r²SCAN+rVV10 with HSE06 band edges gives Hg vacancy in CsLiHgS2 (Cmme) a transition level above valence band (+1/0) of 0.59 eV, a transition level below conduction band (+1/0) of 2.90 eV, a transition level above valence band (0/-2) of 1.61 eV and a transition level below conduction band (0/-2) of 1.88 eV.

r²SCAN with HSE06 band edges predicts that Au on In's site in ZnInGaO4 (R3m) has a transition level above valence band (+2/+1) of 1.30 eV, a transition level below conduction band (+2/+1) of 1.71 eV, a transition level above valence band (+1/0) of 1.73 eV, a transition level below conduction band (+1/0) of 1.28 eV, a transition level above valence band (0/-1) of 2.82 eV and a transition level below conduction band (0/-1) of 0.19 eV.

r²SCAN+rVV10 with HSE06 band edges gives Y(Cu) in orthorhombic BaYCuTe3 (Cmcm) (remark: further charges may be stable) a transition level above valence band (+2/+1) of 1.04 eV, a transition level below conduction band (+2/+1) of 0.12 eV, a transition level above valence band (+1/0) of 1.13 eV and a transition level below conduction band (+1/0) of 0.03 eV.

r²SCAN with HSE06 band edges predicts that V(O) in monoclinic In7GaO12 (C2/c) (8f lattice site located at 0.13, 0.37, 0.04) (remark: further charges may be stable) has a transition level above valence band (+2/+1) of 2.56 eV and a transition level below conduction band (+2/+1) of 0.10 eV.

HSE06 gives O(As) in tetragonal Al2SbAs (P-4m2) a transition level above valence band (+1/-1) of 0.85 eV and a transition level below conduction band (+1/-1) of 0.54 eV.

PBE0 predicts that N on O's site next to Si on Hf's site in HfSiO4 (I41/amd) has a transition level above valence band (+3/+1) of 2.37 eV, a transition level above valence band (+1/0) of 2.83 eV, a transition level above valence band (0/-1) of 2.90 eV, a transition level above valence band (-1/-2) of 5.90 eV and a transition level above valence band (-2/-3) of 6.60 eV.

r²SCAN with HSE06 band edges gives Ga on Ge's site in rutile GeO2 (P42/mnm) (remark: further charges may be stable) a transition level above valence band (0/-1) of 0.66 eV and a transition level below conduction band (0/-1) of 3.07 eV.

r²SCAN with HSE06 band edges predicts that Ca(i) in trigonal CaMg2N2 (P-3m1) (remark: further charges may be stable) has a transition level above valence band (+2/+1) of 3.19 eV, a transition level below conduction band (+2/+1) of 0.06 eV, a transition level above valence band (+1/0) of 3.24 eV and a transition level below conduction band (+1/0) of 0.02 eV.